When FeCdGe<sub>2</sub>As<sub>4</sub> (#82) is calculated with MACE-MPA-0 (machine-learned potential) (remark: without LO-TO splitting), the highest phonon wavenumber at q = 0 (without LO–TO splitting) is 233 1/cm.

We ran r2SCAN meta-GGA on Ta<sub>4</sub>Rh<sub>4</sub>As<sub>3</sub>P (#6) and found that its calculated band-gap energy is 0.00 eV.

When CaCoF<sub>5</sub> (#12) (under biaxial strain of -3% in the (001) plane) is calculated with HSE06 hybrid DFT, the magnetic moment per atom is 0.00 μB per atom.

We ran HSE06+D3(BJ) on C<sub>5</sub>H<sub>10</sub>N<sub>2</sub>Te<sub>2</sub> (#15) and found that its calculated smallest direct gap is 2.164 eV and its reciprocal of the direction-averaged inverse hole effective mass is 0.914 m_e.

When MgSnCl<sub>6</sub> (#148) is calculated with TASK, the reciprocal of the direction-averaged inverse hole effective mass is 1.337 m_e.

We ran HSE06+D3(BJ) on NbPtS<sub>2</sub>Se<sub>2</sub> (#8) and found that its density of states N(E) averaged over approximately E<sub>F</sub> ± 0.2 eV is 0.370 states/eV per atom.

As measured, unstrained AgAlSe2 (chalcopyrite, I-42d) has a band gap of 2.55 eV. When chalcopyrite silver aluminum selenide (-0.8% uniaxial deformation along [110]) is calculated with r2SCAN meta-GGA, the calculated smallest direct gap is 1.781 eV.

When WSnTe<sub>4</sub> (#8) is calculated with r2SCAN+rVV10, the formation energy from the elements is 0.07 eV atom⁻¹.

We ran PBEsol+DMFT on CrNiGe (#194) (remark: not the ground state) and found that its max. long-lived d moment (PM state) is 2.342 μB and its largest unscreened (instantaneous) d-shell local moment is 2.929 μB.

When W<sub>2</sub>RuNi (#123) is calculated with r2SCAN-L, the formation energy from the elements is 0.03 eV atom⁻¹.

When YPt<sub>2</sub>Ge<sub>2</sub> (#129) (P = 3 GPa) is calculated with WC, the density of states N(E) averaged over approximately E<sub>F</sub> ± 0.2 eV is 0.520 states/eV per atom.

We ran MACE-MPA-0 (machine-learned potential) on HfScRu (Pmmm) (+1.5% uniaxial strain along [010], other dimensions held) and found that its elastic strain energy is 2.498 meV atom⁻¹ and its tension-positive uniaxial stress is 2.814 GPa.